Within PBEsol ΔSCF on r2SCAN+rVV10 geometries, a surface N atom (bonded to 3 Si; 3.6 Å below the adsorbate-free surface's top heavy atom) beside intact adsorbed BuNH2 on a-Si3N4 with 4.3 NH2/nm² and 4.3 NH/nm² (coverage 0.86 per nm²) (remark: its lab check passed, but had no case like this; one small patch, and a learned potential made the glass; the surface is metastable, as it has a lower form; a bond of the surface opens) is found to have an E_B(N 1s) (adsorbate-free surface E_vac = 0, calibrated to one experimental line) of 401.35 eV and a binding energy offset of the nitrogen 1s photoemission peak from the substrate's own peak of 0.18 eV.
Within HSE06 ΔSCF on r2SCAN+rVV10 geometries, an N atom (in a molecule with no bond to the surface; bonded to 2 C and Si; accepting an H bond from O) of intact adsorbed SiMe3(NMe2) on am-SiO2 with a surface OH concentration of 4.1 per nm² (coverage 0.69 per nm²) (remark: its lab check passed, but had no case like this; one small patch, and a learned potential made the glass; the surface is metastable, as it has a lower form) is found to have an E_B(N 1s) (adsorbate-free surface E_vac = 0, calibrated to one experimental line) of 404.55 eV.